Calculated properties

* PbGe3 (space group P3m1): r2SCAN meta-GGA mass per unit volume 6.569 g/cm3, ⟨d_NN⟩ 2.522 Å, unit-cell edge length a 3.851 Å, lattice parameter c 16.73 Å, ⟨d⟩ from the Pb site to its 4 NNs 3.590 Å
* TiWPt2Si4 (space group P2/m): r2SCAN meta-GGA mass per unit volume 10.30 g/cm3, ⟨d_NN⟩ 2.501 Å, unit-cell edge length a 4.936 Å, b 3.395 Å, lattice parameter c 7.061 Å, conventional-cell β 90.37 °
* TaAlGe (space group I4mm): r2SCAN meta-GGA mass per unit volume 9.613 g/cm3, ⟨d_NN⟩ 2.749 Å, unit-cell edge length a 3.310 Å, lattice parameter c 8.847 Å, ⟨d⟩ from the Ta site to its 14 NNs 2.950 Å
* Nb4CrMn3 (space group P4/mmm): DFT (PBEsol) mass per unit volume 8.740 g/cm3, ⟨d_NN⟩ 2.623 Å, unit-cell edge length a 3.034 Å, lattice parameter c 12.15 Å, ⟨d⟩ from the Nb site to its 8 NNs 2.628 Å
* Pb3Si3N8 (space group P-6): r2SCAN meta-GGA mass per unit volume 7.028 g/cm3, ⟨d_NN⟩ 1.849 Å, unit-cell edge length a 8.364 Å, lattice parameter c 3.190 Å, ⟨d⟩ from the Pb site to its 4 NNs 2.137 Å
* Pd5Mg (space group C2/m): r2SCAN meta-GGA mass per unit volume 10.21 g/cm3, ⟨d_NN⟩ 2.755 Å, unit-cell edge length a 4.804 Å, b 8.349 Å, lattice parameter c 4.798 Å, conventional-cell β 110.0 °
* W2AuAl (space group I4/mmm): r2SCAN meta-GGA mass per unit volume 15.55 g/cm3, ⟨d_NN⟩ 2.687 Å, unit-cell edge length a 3.800 Å, lattice parameter c 8.751 Å, ⟨d⟩ from the W site to its 12 NNs 2.827 Å
* Li2PtH6 (space group Fm-3m), uniaxially strained by -2% along [110]: HSE06 hybrid DFT mass per unit volume 4.891 g/cm3, ⟨d_NN⟩ 1.780 Å, minimum first-shell distance around H 1.628 Å, longest center-to-vertex distance in the H coordination polyhedron 1.629 Å, mean ε_trans 0.373 %
* BaGaBO4 (space group Pnma): r2SCAN meta-GGA mass per unit volume 5.360 g/cm3, ⟨d_NN⟩ 1.682 Å, unit-cell edge length a 6.495 Å, b 6.027 Å, lattice parameter c 8.923 Å, ⟨d⟩ from the Ba site to its 4 NNs 2.628 Å
* RbIrPO6 (space group P312): r2SCAN meta-GGA mass per unit volume 5.121 g/cm3, ⟨d_NN⟩ 1.864 Å, unit-cell edge length a 4.888 Å, lattice parameter c 6.341 Å, ⟨d⟩ from the P site to its 6 NNs 1.710 Å
* C6H8As2O4S (space group P21/m): HSE06+D3 mass per unit volume 1.851 g/cm3, ⟨d_NN⟩ 1.243 Å, lattice parameter c 11.96 Å, conventional-cell β 98.17 °, average distance from the As site to its first coordination shell 1.592 Å
* Ba2SH2 (space group I4/mmm): r2SCAN meta-GGA mass per unit volume 4.487 g/cm3, ⟨d_NN⟩ 2.775 Å, unit-cell edge length a 4.080 Å, lattice parameter c 13.72 Å, ⟨d⟩ from the Ba site to its 4 NNs 2.620 Å
* Mg4SSeTe2 (space group C2/m): r2SCAN meta-GGA mass per unit volume 4.274 g/cm3, ⟨d_NN⟩ 2.758 Å, unit-cell edge length a 13.26 Å, b 3.990 Å, lattice parameter c 6.913 Å, conventional-cell β 100.1 °
* Sc2Rh4Ag2B (space group I4/mmm): r2SCAN meta-GGA mass per unit volume 9.048 g/cm3, ⟨d_NN⟩ 2.249 Å, unit-cell edge length a 5.817 Å, lattice parameter c 7.898 Å, average distance from the Ag site to its first coordination shell 2.153 Å
* Hf5CrMn6 (space group Immm): r2SCAN meta-GGA (remark: doubtful) mass per unit volume 10.17 g/cm3, ⟨d_NN⟩ 2.665 Å, unit-cell edge length a 4.575 Å, b 6.656 Å, lattice parameter c 13.66 Å, ⟨d⟩ from the Hf site to its 8 NNs 2.885 Å
* V4CrS4 (space group I4/m): r2SCAN meta-GGA mass per unit volume 5.120 g/cm3, ⟨d_NN⟩ 2.328 Å, unit-cell edge length a 8.834 Å, lattice parameter c 3.192 Å, ⟨d⟩ from the S site to its 6 NNs 2.383 Å